First-principles data

Compound	System	Theory	Remark	Dissociation energy into adsorbed 3-atom and 3-atom clusters [eV]
cluster of 6 rhodium atoms on the (101) face of α-cristobalite SiO2 bearing 4.9 NH2 groups per square nanometer	minimum-energy configuration found, non-reacted with the surface	r²SCAN+rVV10	this method missed its lab check; may include a change of the surface itself; rests on an intact structure that is metastable against reacting with the surface; the surface is metastable, as it has a lower form	3.37
Fe_6 on O-terminated TiN(111), O filling every site of the next N layer	minimum-energy configuration found, non-reacted with the surface	r²SCAN+rVV10	this method missed its lab check; rests on an intact structure that is metastable against reacting with the surface; an idealized termination	2.04